First-principles data

Within PET-OMAD-S (machine-learned potential), W5Mo in Cmmm is found to have a heat of formation of 0.00 eV atom⁻¹.
Ca4PSbO in I4mm was studied in MACE-MPA-0 (machine-learned potential), where its heat of formation equals -1.69 eV atom⁻¹.
A sheet of Ge4SSe2Te was studied in GGA-PBE, where its heat of formation equals -0.16 eV atom⁻¹.
NiCu6 in C2/m was studied in GGA-PBE, where its heat of formation equals 0.01 eV atom⁻¹.
Within DFT-LDA, Ga3N2As in Imm2 (remark: doubtful: it includes the strain energy of another functional's geometry) is found to have a heat of formation of -0.52 eV atom⁻¹.
GaAlSbAs in I212121 was studied in PET-MAD-S 1.6 (machine-learned potential), where its heat of formation equals -0.37 eV atom⁻¹.
Within GGA-PBEsol, Nb2WCo9 in R3m is found to have a heat of formation of -0.20 eV atom⁻¹.
Within PBE+SOC, indium monoiodide in Cmcm is found to have a heat of formation of -0.57 eV atom⁻¹. Measurements on it find a formation enthalpy of -116.4 kJ/mol (298 K).
Sr2ZrTiO6 in P4mm was studied in GGA-PBE, where its heat of formation equals -3.19 eV atom⁻¹.
MgZnO2 in P3m1 was studied in rSCAN (remark: doubtful: it includes the strain energy of another functional's geometry), where its heat of formation equals -2.31 eV atom⁻¹.
Within r2SCAN meta-GGA, a nanosheet of W2MoTe2S2Se2 is found to have a heat of formation of -0.56 eV atom⁻¹.
ordered Hf0.5Zr0.5O2 in P21 was studied in r2SCAN meta-GGA, where its heat of formation equals -3.86 eV atom⁻¹.